crystal, symmetry, system, theory, remark, conduction-band effective mass [m_0], experiment
K1 La1 O6 Zr2, #12, -, r²SCAN, -, 0.60, -
Be1 Cd5 S3 Te3, #8, -3.6% biaxial strain in the (001) plane, r²SCAN, -, 0.15, -
Al7 As3 P2 Sb2, #8, -, r²SCAN, -, 0.34, -
LaTiNO2, I212121, +1% biaxial strain in the (001) plane, r²SCAN, -, 1.01, -
Br6 Pd1 Te2, #2, -, HSEsol, -, 0.78, -
C26H18Se2, #2, at 0.5 GPa, HSE06+D3(BJ), doubtful, 7.57, -
Cr1 Cs3 O8, #121, -, r²SCAN, doubtful, 6.24, -
ordered AlP0.5As0.5, #31, -, mBJ, doubtful, 0.35, -
Br6 C4, #166, at 4.5 GPa, r²SCAN+D3(BJ), -, 0.89, -
Se2S, P1, -2.4% biaxial strain in the (001) plane, r²SCAN+rVV10, -, 0.34, -
α-tetrathiafulvalene (C6H4S4), #14, -, LDA, doubtful, 1.48, -
Cd1 Sn1 Te2, #160, -, r²SCAN, -, 0.46, -
Cd1 Mg1 S4 Zn2, #160, +1.5% biaxial strain in the (0001) plane, GGA-PBEsol, -, 0.17, -
Ge1 S1 Sn1 Te1, #6, +1.5% uniaxial strain along [010], r²SCAN+rVV10, doubtful, 0.24, -
CuAlF4, P-43m, at 6 GPa, LDA, -, 0.51, -
Ba1 Hf2 O7 Zr1, #5, -, r²SCAN, doubtful, 1.55, -
La1 S1 Se2 Yb1, #36, +2.25% uniaxial strain along [010], r²SCAN, -, 0.56, -
C16H10HgN4O2, #2, at 4.5 GPa, rVV10, -, 0.62, -
CdGaSbSe, R3m, -, rSCAN, -, 0.05, -
Hg1 S2 Te3 Zn4, #8, -, GGA-PBEsol, -, 0.08, -
ordered BaI1.5Br0.5, #164, -, optB86b-vdW, -, 0.37, -
C24H16N2, P21/c, -, r²SCAN+D3(BJ), doubtful, 3.85, -
face-centered cubic argon, -, -, LDA, -, 0.50, "electron mass = 0.5 m_e (solid, from Wannier series of Xe impurity, impurity exciton spectra)"
C10H6Tl2F4N4, #12, -, PBEsol+D3(BJ), -, 2.38, -